Q: What does SevenNet-0 (machine-learned potential) give for orthorhombic Cu₄InGaAl₂S₈ [Amm2, no. 38]?
A: The shear modulus (Hill average) is 27.10 GPa, the Young's modulus (Hill average) is 72.17 GPa, the highest zone-centre vibration of the computed cell is 414.0 cm⁻¹, the energy of mixing from Cu2InAlS4 and Cu2GaAlS4 in the I-42m structure is 3.273 meV/atom, the Poisson's ratio (Hill average) is 0.332 and the longitudinal speed of sound in a polycrystal is 5.190 km/s.

Q: What does r2SCAN give for orthorhombic In₄PAsBi₂ [Amm2, no. 38]?
A: The shear modulus (Hill average) is 21.08 GPa, the Young's modulus (Hill average) is 54.97 GPa, the Poisson's ratio (Hill average) is 0.304, the longitudinal speed of sound in a polycrystal is 3.449 km/s, the transverse speed of sound in a polycrystal is 1.830 km/s and the elastic Debye temperature is 190.9 K.

Task: estimate the MACE-MPA-0 (machine-learned potential) result for In3Ga5P8 [Fmm2].
Answer: shear modulus (Hill average) 38.03 GPa, Young's modulus (Hill average) 97.84 GPa, Poisson's ratio (Hill average) 0.286 and Vickers hardness (empirical estimate) 5.743 GPa

Task: estimate the PET-OMAD-S (machine-learned potential) result for orthorhombic Au₂ZnGeS₄ [Pmn2₁, no. 31].
Answer: shear modulus (Hill average) 17.94 GPa, Young's modulus (Hill average) 46.79 GPa, highest zone-centre vibration of the computed cell 370.2 cm⁻¹, Poisson's ratio (Hill average) 0.304, longitudinal speed of sound in a polycrystal 3.103 km/s and transverse speed of sound in a polycrystal 1.646 km/s

Task: estimate the SevenNet-0 (machine-learned potential) result for monoclinic NaLiZnSe₂ [C2/m, no. 12].
Answer: shear modulus (Hill average) 12.00 GPa, Young's modulus (Hill average) 30.47 GPa, Poisson's ratio (Hill average) 0.270, longitudinal speed of sound in a polycrystal 3.212 km/s, transverse speed of sound in a polycrystal 1.803 km/s and elastic Debye temperature 210.7 K

Task: estimate the PBEsol result for monoclinic SrHOI [C2/m, no. 12].
Answer: shear modulus (Hill average) 8.41 GPa, Young's modulus (Hill average) 22.66 GPa and Poisson's ratio (Hill average) 0.348

Q: What does MACE-MPA-0 (machine-learned potential) give for orthorhombic Ga₂Al₅N₇ [Imm2, no. 44]?
A: The shear modulus (Hill average) is 111.1 GPa, the Young's modulus (Hill average) is 278.0 GPa, the Poisson's ratio (Hill average) is 0.251 and the Vickers hardness (empirical estimate) is 16.78 GPa.

Q: What does PET-OMAD-S (machine-learned potential) give for monoclinic SnGe₃C [Cm, no. 8]?
A: The shear modulus (Hill average) is 39.79 GPa, the Young's modulus (Hill average) is 102.7 GPa, the highest zone-centre vibration of the computed cell is 593.7 cm⁻¹, the Poisson's ratio (Hill average) is 0.291, the Vickers hardness (empirical estimate) is 6.008 GPa and the longitudinal speed of sound in a polycrystal is 4.776 km/s.

Q: What does PET-OMAD-S (machine-learned potential) give for cubic NbW₂Mo [Fm3̄m, no. 225]?
A: The shear modulus (Hill average) is 91.15 GPa, the Young's modulus (Hill average) is 243.8 GPa, the elastic constant C11 is 387.8 GPa, the elastic constant C12 is 180.5 GPa, the elastic constant C44 is 83.64 GPa and the Poisson's ratio (Hill average) is 0.337.

Q: What does SevenNet-l3i5 (machine-learned potential) give for Zr2VAuN [P4/mmm]?
A: The shear modulus (Hill average) is 44.76 GPa, the Young's modulus (Hill average) is 121.4 GPa, the elastic constant C11 is 207.4 GPa, the elastic constant C12 is 76.24 GPa, the elastic constant C13 is 107.4 GPa and the elastic constant C33 is 309.3 GPa.

Task: estimate the PBEsol result for orthorhombic Y₂ScN₃ [Cmc2₁, no. 36].
Answer: shear modulus (Hill average) 50.91 GPa, Young's modulus (Hill average) 136.4 GPa and Poisson's ratio (Hill average) 0.340

Q: What does MACE-MPA-0 (machine-learned potential) give for TiVNi2Si3Ge [C2/m] (remark: doubtful: it relaxed to a cell whose proportions differ from the given one's by over 8%)?
A: The shear modulus (Hill average) is 55.53 GPa, the Young's modulus (Hill average) is 150.1 GPa, the highest zone-centre vibration of the computed cell is 376.2 cm⁻¹, the energy of mixing from TiVNi2Si4 and TiVNi2Ge4 in the I4/mmm structure is 19.87 meV/atom, the Poisson's ratio (Hill average) is 0.352 and the longitudinal speed of sound in a polycrystal is 6.281 km/s.

Q: What does MACE-MPA-0 (machine-learned potential) give for monoclinic Zr₄Mo₄SiGe₃ [Pm, no. 6]?
A: The shear modulus (Hill average) is 94.25 GPa, the Young's modulus (Hill average) is 240.0 GPa, the highest zone-centre vibration of the computed cell is 355.3 cm⁻¹, the energy of mixing from ZrMoSi and ZrMoGe in the Pnma structure is -0.507 meV/atom, the Poisson's ratio (Hill average) is 0.273 and the longitudinal speed of sound in a polycrystal is 6.186 km/s.

Q: What does SevenNet-l3i5 (machine-learned potential) give for rhombohedral AuAg₃In [R3m, no. 160]?
A: The shear modulus (Hill average) is 7.64 GPa, the Young's modulus (Hill average) is 22.18 GPa, the elastic constant C11 is 86.09 GPa, the elastic constant C12 is 77.18 GPa, the elastic constant C13 is 65.54 GPa and the elastic constant C33 is 106.6 GPa.

Q: What does r2SCAN+D3(BJ) give for La4SiGeBr4 [P2/m]?
A: The shear modulus (Hill average) is 15.23 GPa, the Young's modulus (Hill average) is 37.85 GPa, the highest zone-centre vibration of the computed cell is 265.2 cm⁻¹, the energy of mixing from La2SiBr2 and La2GeBr2 in the R-3m structure is -0.051 meV/atom and the Poisson's ratio (Hill average) is 0.243.

Q: What does PET-OMat-S (machine-learned potential) give for tetragonal NiCuTe [P4/nmm, no. 129]?
A: The shear modulus (Hill average) is 30.18 GPa, the Young's modulus (Hill average) is 82.01 GPa, the elastic constant C11 is 139.0 GPa, the elastic constant C12 is 58.57 GPa, the elastic constant C13 is 79.24 GPa and the elastic constant C33 is 169.0 GPa.

Task: estimate the MACE-MPA-0 (machine-learned potential) result for tetragonal Rb₂ZrCl₄Br₂ [I4/m, no. 87].
Answer: shear modulus (Hill average) 1.65 GPa, Young's modulus (Hill average) 4.33 GPa, elastic constant C11 7.42 GPa, elastic constant C12 1.77 GPa, elastic constant C13 1.87 GPa and elastic constant C33 8.72 GPa

Q: What does MACE-MPA-0 (machine-learned potential) give for monoclinic Ta₅WC₆ [C2/m, no. 12]?
A: The shear modulus (Hill average) is 196.3 GPa, the Young's modulus (Hill average) is 503.8 GPa, the Poisson's ratio (Hill average) is 0.283, the longitudinal speed of sound in a polycrystal is 6.688 km/s, the transverse speed of sound in a polycrystal is 3.677 km/s and the elastic Debye temperature is 547.6 K.

Q: What does HSE06 give for rhombohedral Mg₄Se₃S [R3m, no. 160]?
A: The shear modulus (Hill average) is 9.32 GPa, the Young's modulus (Hill average) is 25.85 GPa, the energy of mixing from MgSe and MgS in the I-43m structure is 1.830 meV/atom, the Poisson's ratio (Hill average) is 0.387, the longitudinal speed of sound in a polycrystal is 4.594 km/s and the transverse speed of sound in a polycrystal is 1.974 km/s.

Task: estimate the r2SCAN result for KNa2Au3P2 [R-3m].
Answer: shear modulus (Hill average) 12.45 GPa, Young's modulus (Hill average) 33.35 GPa, elastic constant C11 45.93 GPa, elastic constant C12 26.71 GPa, elastic constant C13 25.06 GPa and elastic constant C33 70.26 GPa

Task: estimate the MACE-MPA-0 (machine-learned potential) result for hexagonal ZrCuGa [P6̄m2, no. 187].
Answer: shear modulus (Hill average) 60.36 GPa, Young's modulus (Hill average) 151.7 GPa, elastic constant C11 222.0 GPa, elastic constant C12 76.27 GPa, elastic constant C13 70.26 GPa and elastic constant C33 112.2 GPa

Task: estimate the PET-OMat-S (machine-learned potential) result for V6TeSe [Pm-3].
Answer: shear modulus (Hill average) 76.28 GPa, Young's modulus (Hill average) 196.3 GPa, highest zone-centre vibration of the computed cell 280.4 cm⁻¹, energy of mixing from V3Te and V3Se in the Pm-3n structure 20.19 meV/atom, Poisson's ratio (Hill average) 0.287 and longitudinal speed of sound in a polycrystal 5.805 km/s

Q: What does MACE-MPA-0 (machine-learned potential) give for WRu2Pt [Cmcm]?
A: The shear modulus (Hill average) is 157.5 GPa, the Young's modulus (Hill average) is 410.7 GPa, the highest zone-centre vibration of the computed cell is 219.2 cm⁻¹, the Poisson's ratio (Hill average) is 0.304, the longitudinal speed of sound in a polycrystal is 5.839 km/s and the transverse speed of sound in a polycrystal is 3.099 km/s.

Task: estimate the PET-MAD-S 1.6 (machine-learned potential) result for tetragonal Li₄MgZnCd₂As₄ [I4̄2m, no. 121].
Answer: shear modulus (Hill average) 37.68 GPa, Young's modulus (Hill average) 91.33 GPa, highest zone-centre vibration of the computed cell 364.1 cm⁻¹, energy of mixing from Li2MgCdAs2 and Li2ZnCdAs2 in the P-4m2 structure 2.148 meV/atom, Poisson's ratio (Hill average) 0.212 and longitudinal speed of sound in a polycrystal 4.748 km/s